First-principles data

Ti3GeO [Pm-3m] / SevenNet-0 (machine-learned potential) / mean atomic volume: 13.3 Å³/atom
Cs2CuMnI5Cl [Fmm2], spins parallel / BEEF-vdW / maximum atom-resolved spin moment: 3.957 μ_B
In3O8ScSr2 [R-3m], lattice fixed to that of Sr2In3GaO8 / GW (G0W0@PBEsol) / computed Eg: 3.65 eV
BiCa2O6Ta [C2/m] / DFT-r2SCAN / D_calc: 6.718 g/cm^3 / mean NN distance: 2.096 Å / lattice parameter along the a axis: 9.912 Å / b-axis lattice constant: 5.856 Å / lattice parameter c: 5.782 Å / lattice parameter β (conventional cell): 123.5 degrees